Crystal, System, Method, Remark, Result
(111) fcc Cu / (11-20) P-3m1 Pt2Al3 heterojunction, "from bottom to top, interface supercell of 20:3 surface cells, strain no more than 1.1%, close-packed rows 14° off those of the crystal before", r²SCAN, this method missed its lab check; an idealized interface, work of adhesion (between the lower Cu and the upper Pt2Al3) 2.40 J/m²
fcc Al(111) / Si-terminated fluorite CoSi2(111) junction, "from bottom to top, interface supercell of 7:4 surface cells, strain no more than 0.3%, close-packed rows 19° off those of the crystal before", RPBE, the same calculation in r2SCAN missed its lab check; an idealized interface, work of adhesion (between the lower Al and the upper CoSi2) 1.50 J/m²
bcc V(110) / bcc Mo(110) junction, "bottom layer first, strain at most 2.8%, close-packed rows parallel", r²SCAN, this method missed its lab check; an idealized interface, work of adhesion (between the lower V and the upper Mo) 5.81 J/m²
the coherent interface of Cu(111) with Ru(0001), "matched at 1:1 surface cells, rotated by 0°, Ru strained by -6.5% and -6.5%", r²SCAN+rVV10, "the same calculation in r2SCAN missed its lab check; an idealized interface; the partner is strained, as a thick film wouldn't be; a lower structure may exist; the partner has distorted", work of adhesion 4.30 J/m²